aqueous-phase [Ce(C5HF6O2)(H2O)6]2+, square antiprismatic, doublet, ligand bound by 2 carbonyl O; ligand, in any protonation state: hexafluoroacetylacetonate
functional: B3LYP-D4/C-PCM with 12 explicit outer waters
mean bond length from Ce to the ligand's carbonyl O: 2.492 Å
mean bond length from Ce to water: 2.571 Å
number of hydrogen bonds donated to the outer waters: 11
number of hydrogen bonds accepted from the outer waters: 2